Computed values

According to r²SCAN, Ca5MgSe6 (space group P-62m) (remark: doubtful: the cell and its end members may not have kept one structure) has a mixing energy relative to MgSe and CaSe in the P63mc structure of 25.59 meV per atom.